Computed values

| formula | theory | remark | log10 of the forward rate constant in s⁻¹ (200 °C) | log10 of the forward rate constant in s⁻¹ (300 °C) | log10 of the forward rate constant in s⁻¹ (400 °C) | log10 of the backward rate constant in s⁻¹ (300 °C, per site at unit coverages) |
|---|---|---|---|---|---|---|
| surface reaction Ru(CH2CHCHCH2)(CO)_ads → Ru(CO)_ads + CH2CHCHCH2_ads over Ru(0001) | harmonic transition-state theory on RPBE//rev-vdW-DF2 | - | 6.4 | 7.5 | 8.3 | 9.2 |
| CH3CH2CH2* → CH3CHCH2* + H* on Mo(321) | harmonic transition-state theory on rev-vdW-DF2 | this method missed its lab check on barriers | 12.3 | 12.4 | 12.6 | 8.0 |